{"formula": "Ir2CuB2", "sg": "P-3m1", "case": "slab: large", "xc": "r2SCAN", "remark": "+0.99 eV on another face", "r2SCAN adsorption energy difference (H₂O minus NH₃) [eV]": 0.67}
{"formula": "(112̄0) MgWN₂ surface", "sg": "R3m", "xc": "r²SCAN+rVV10", "surface energy σ [J/m2]": 3.76}
{"formula": "(101̄4) Na₆Bi₂O surface", "sg": "R3̄", "xc": "r2SCAN", "remark": "on (10−14), nearest to Na and O", "dissociative adsorption barrier of gas-phase H₂ (r2SCAN) [eV]": 0.06, "r2SCAN saddle-point energy for H₂ dissociation [eV]": 0.06}
{"formula": "KPt₂Zn₄", "sg": "P4/mmm", "xc": "r2SCAN", "rigidity modulus [GPa]": 17, "E-modulus [GPa]": 45}
{"formula": "PrRhS₃", "sg": "R3̄", "xc": "r2SCAN", "bulk modulus K [GPa]": 90}
{"formula": "RbSc₄Zr₃N₈", "sg": "R3̄m", "xc": "r2SCAN", "rigidity modulus [GPa]": 117, "E-modulus [GPa]": 288}
{"formula": "EuZn₇Ni₈(CN)₃₂", "sg": "I222", "xc": "r2SCAN", "calculated bandgap energy [eV]": 0.27}
{"formula": "shandite (Ni₃Pb₂S₂)", "xc": "r2SCAN", "formation energy from the elements [eV/atom]": -0.38}
{"formula": "Zn₁₅SnP₈N₂₄", "sg": "P1", "xc": "r²SCANh", "cell volume per atom [Å^3/atom]": 10.6}
{"formula": "CaCu₃Ti₂Ta₂O₁₂", "sg": "Pn3̄", "xc": "r2SCAN", "bulk modulus K [GPa]": 219}
{"formula": "MnAl₇Nb₈O₃₁F", "sg": "Pm", "xc": "r2SCAN", "remark": "the magnetic order is undecided", "maximum on-site magnetic moment [μ_B]": 4.01, "μ_0M [T]": 0.10, "E(lowest non-FM order) − E(FM) [meV per magnetic atom]": 0.0}
{"formula": "K₂MoO₄", "sg": "Fd3̄m", "xc": "r2SCAN", "rigidity modulus [GPa]": 22, "E-modulus [GPa]": 57}